Computed values

At the r²SCAN+rVV10 with HSE06 band edges level, monoclinic TaAs2(20-1) deposited on rhombohedral BaTiF6(11-20) (remark: this method failed a lab check: a barrier's change between two metals on one substrate) shows a Schottky barrier height for electrons of 0.618 eV and a Schottky barrier height for holes of 6.02 eV.
According to r²SCAN+rVV10 with HSE06 band edges, monoclinic Pt3Si(10-1) deposited on loellingite FeAs2(010) (remark: this method failed a lab check: a barrier's change between two metals on one substrate) has a Schottky barrier height for electrons of 0.368 eV and a Schottky barrier height for holes of 0.955 eV.
According to r²SCAN+rVV10, tetragonal Mn3Ga(112) grown on hexagonal NbB2(0001), fit 2 has an ideal work of separation of 4.22 J m-2, a minimum distance across the interface d_min of 2.60 Å and a ΔΦ (film relative to the substrate) of -0.00203 eV.
According to r²SCAN+rVV10 with HSE06 band edges, orthorhombic SrGd2O4(001) on cubic CsH(100) (remark: 4f levels left out) has a valence-band offset (film minus the substrate) of -0.852 eV and a conduction-band offset (film minus the substrate) of 1.01 eV.
At the r2SCAN level, Mo2CuAl5 (P4/mmm) shows a r2SCAN work of adhesion to Mg(0001) of 1.81 J m-2, an interfacial energy with Mg(0001) (r2SCAN) of 0.70 J m-2 and a W_ad/W_coh with Mg(0001) (r2SCAN) of 1.481.
At the r²SCAN+rVV10 level, TiN(001) on AlF3(10−10) (rhombohedral trifluoride structure) (remark: this method failed a lab check: a work of adhesion's change between two substrates) shows an ideal work of separation of 0.680 J m-2, a work of adhesion (lesser of the work of separation and twice the metal surface energy) of 0.681 J m-2 and a wetting angle of 128 deg.
According to r²SCAN+rVV10, orthorhombic GeS(100) grown on rhombohedral GeSb2Te4(0001) has an ideal work of separation of 0.339 J m-2, a minimum distance across the interface d_min of 3.61 Å and an interface dipole potential of 0.00846 eV.
According to r²SCAN+rVV10 with HSE06 band edges, 1L Bi2Se3 on a VTe2 electrode (remark: this method failed a lab check: a barrier's change between two contacts, against spectra) has a Schottky barrier height for holes of 1.37 eV.
According to r²SCAN+rVV10, hexagonal YB2(10-11) grown on monoclinic SrBiO3(010) has a minimum distance across the interface d_min of 1.36 Å and an interface dipole potential of -0.450 eV.
At the r²SCAN+rVV10 level, P21/c SrBiO3(011) on 4H SiC(0001)B, fit 3 shows an ideal work of separation of 3.16 J m-2, a minimum distance across the interface d_min of 1.62 Å and an interface dipole potential of -1.45 eV.
According to r²SCAN+rVV10 with HSE06 band edges, cubic SrTiO3(100) on orthorhombic Ba2In2O5(100) has a valence-band offset (film minus the substrate) of -1.08 eV and a conduction-band offset (film minus the substrate) of 0.0770 eV.
According to r²SCAN+rVV10, body-centered cubic V(110) grown on InSe(0001) (P-6m2), fit 2 has a minimum distance across the interface d_min of 2.40 Å and an interface dipole potential of -0.0306 eV.